Computed values

RhSnTe in P21/c, No. 14, +3% (010) biaxial strain, out-of-plane dimension fixed | r2SCAN | strain-induced change in total energy 26.98 meV per atom | ⟨σ∥⟩ (tension positive) 6.016 GPa
Mn4FeAl5 in P4/mmm, No. 123 | r2SCAN (remark: doubtful: it relaxed to a cell whose proportions differ from the given one's by over 8%) | cell volume per atom 13 Å^3/atom
ScGa2AlN4 in Pm, +4.5% shear strain between [100] and [010] | LDA | average electron effective mass 0.28 m₀
Ba3CaRh2O8 in P-3m1, No. 164 | r2SCAN | mass density 5.655 g/cm3 | mean nearest-neighbor separation 2.091 Å | a-axis length 5.825 Å | c 7.853 Å | ⟨d⟩ from the Rh site to its 4 NNs 1.897 Å
ordered Mg1.5Zn0.5Au in Cmmm, No. 65 | r2SCAN | cell volume per atom 17 Å^3/atom
W2Si3C5 in Imm2, No. 44 | MACE-MPA-0 (machine-learned potential) | B0 198 GPa
Pd3RhNi in Cm, No. 8 | LDA | magnetic moment per atom 0.3 Bohr magnetons per atom
CsLaZnF6 in P312 | PBEsol | B0 25 GPa
HfCo2NiSi5 in P3m1, No. 156, uniaxial strain ∥ [0001]: +1.6% | MACE-MPA-0 (machine-learned potential) | cell volume per atom 14 Å^3/atom
ordered YP0.2As0.8 in Immm, No. 71 | r2SCAN | cell volume per atom 24 Å^3/atom
CoC4N2H4Br2 in Cmmm, No. 65 | HSE06 | largest atomic spin magnetic moment 2.667 Bohr magnetons
nickel monogermanide in P63/mmc, No. 194 | HSE06 (remark: doubtful: it includes the strain energy of another functional's geometry) | E_f -0.3 eV/atom
SrGa2P2 in P63/mmc, No. 194, constrained to the SrAl2P2 lattice | WC (remark: doubtful: the gap is so narrow that the bands may be crossed or inverted) | calculated band gap 0.1 eV
C8H6N2O2S4 in P-1, No. 2 | HISS | average electron effective mass 1.10 m₀
HfMn2Ga5 in I4/mmm, No. 139, collinear AFM, moments changing sign from one (110) plane to the next | r2SCAN | cell volume per atom 16 Å^3/atom
W3VCrN5 in R3m, No. 160, under an applied pressure of 4.5 GPa | PBEsol (remark: not the ground state) | DOS within ~0.2 eV of EF 0.616 states/eV per atom | spin polarisation of the electronic states near the Fermi level 13.88 % | largest atomic spin magnetic moment 2.344 Bohr magnetons
BaPdO3 in P63/mmc, No. 194 | vdW-DF3-opt2 | calculated band gap 1.3 eV
TiNi2 in Fd-3m, No. 227 | r2SCAN | cell volume per atom 12 Å^3/atom
strontium zirconium oxide in Cmcm, No. 63, [100]–[001] shear strain: +5.4% | PBEsol | average electron effective mass 0.61 m₀
YOBr in P4/nmm | HSE06+BSE | 589 nm refractive index with excitonic contributions included 2.101
Hf6PtAl2 in P-62m, No. 189, uniaxial strain ∥ [1-100]: +1.6% | rSCAN | cell volume per atom 20 Å^3/atom
Ga5P2AsSb2 in Imm2, No. 44 | vdW-DF | cell volume per atom 27 Å^3/atom
Cu2ZnSnS2Se2 in P1, No. 1 | PBEsol | cell volume per atom 21 Å^3/atom
C7H5Sb in Pc, No. 7 | HISS+SOC | calculated lowest direct bandgap 2.702 eV
Ag3InAl2Se6 in I212121, No. 24 | r2SCAN | cell volume per atom 26 Å^3/atom
TaAu3 in Fm-3m, No. 225 | MACE-MPA-0 (machine-learned potential) | E_f 0.1 eV/atom
AlAuB4 in P6/mmm, No. 191, under an applied pressure of 3 GPa | PBEsol | DOS within ~0.2 eV of EF 0.134 states/eV per atom
Sn5Ge10Pb in P3m1, No. 156, (0001) biaxial strain, ε = -2% | r2SCAN | out-of-plane strain normal to (0001) 0.886 %
KNp2Te6 in Immm, No. 71 | LDA (remark: doubtful: it includes the strain energy of another functional's geometry) | E_f -0.5 eV/atom
InTaO4 in Cmcm, -2.4% biaxial strain in the (001) plane, other dimensions held | AM05 | average electron effective mass 0.59 m₀
MgSnSe2 in P4/mmm, No. 123, constrained to the MgPbSe2 lattice | r2SCAN | DOS within ~0.2 eV of EF 0.035 states/eV per atom
Na2SrCaMg2Si2N6 in C2, No. 5 | r2SCAN | average electron effective mass 0.38 m₀